DFT results

[r²SCAN+rVV10] GaN(10-10) + 2.0 H/nm² (adsorbed on the bare surface), in-plane supercell area: 0.99 nm2: pre-modification mean Bader charge of surface Ga that becomes bonded to 1 added H = 1.55 e, final-state mean Bader charge of surface gallium bonded to 1 added H = 1.51 e, mean interatomic distance, prior to modification, along the Ga–N back bonds that stay intact, for surface Ga binding 1 added H = 1.867 Å, ⟨d(Ga–N)⟩ of the intact back bonds after modification for surface Ga bonded to 1 of the added H atoms = 1.972 Å